[r²SCAN] TiSSe [P3m1, #156]: density of states within about 0.2 eV of the Fermi energy = 0.177 states/eV per atom, mean magnitude of the group velocity on the Fermi surface = 3.572 10⁵ m/s
[r²SCAN+D3(BJ)] ordered Ga₀.₇₅Al₀.₂₅N [P-43m, #215], -1% biaxial strain in the (001) plane: strain energy per atom = 2.153 meV atom⁻¹, average of the two in-plane principal stresses (tension taken as positive) = -2.963 GPa
[vdW-DF-cx] ordered Si₀.₅Ge₂.₅N₄ [Pm, #6], +0.75% shear strain between [010] and [001]: calculated min. direct gap = 2.571 eV
[r²SCAN+rVV10] K2LiVS4 [Fddd], -2% biaxial strain in the (001) plane: effective mass of electrons = 1.63 m0
[PBEsol] silver gallium oxide (AgGaO₂) [P6₃/mmc, #194], on the lattice of AgAlO2: lowest optical-branch frequency at the BZ center (negative for an imaginary mode) = 14.55 1/cm, ⟨ε∞⟩ = 6.370, n∞ (orientational average) = 2.524, Δn (ne − no) = -0.243
[PBEsol] LiMoS₂ [R-3m, #166]: formation enthalpy = -0.86 eV atom⁻¹
[AM05] In₁₀GaGe [C2, #5]: mean atomic volume = 24.9 Å3/atom
[PBEsol] ordered In₀.₄Al₀.₆P₀.₄As₀.₆ [Imm2, #44]: lowest optical-branch frequency at the BZ center (negative for an imaginary mode) = 50.15 1/cm
[HSE06@PBE] Sb₂SeTe₂, free-standing 2D crystal, +1% uniaxial strain along a shortest lattice vector (remark: doubtful): ionization potential = 5.55 eV
[PET-OMat-S (machine-learned potential)] PtPd₂NiSi₄ [Pm, #6], +1.5% biaxial strain in the (001) plane: mean atomic volume = 14.6 Å3/atom
[PBE] ordered Sn₀.₁₂₅Ge₀.₁₂₅Si₀.₇₅ [R3m, #160], +1.2% biaxial strain in the (0001) plane: ε⊥ (normal to the (0001) plane) = -0.517 %
[PBE] IrMoO₅ [Amm2, #38], +3% biaxial strain in the (001) plane: mean atomic volume = 14.0 Å3/atom
[PBEsol] κ-Co₃AlC [Pm-3m, #221], +4.5% shear strain between [110] and [001] (remark: doubtful): density of states within about 0.2 eV of the Fermi energy = 0.503 states/eV per atom
[PBEsol] BiScSeTe₂, free-standing 2D crystal, +1.2% uniaxial strain along a shortest lattice vector: electron affinity (EA) = 4.75 eV
[PBE+D2] CdZrCSe [P3m1, #156], +2% uniaxial strain along [0001], other dimensions held: calculated min. direct gap = 1.025 eV
[rev-vdW-DF2] Sc2Ge2Te5 [P-3m1]: effective mass of electrons = 0.50 m0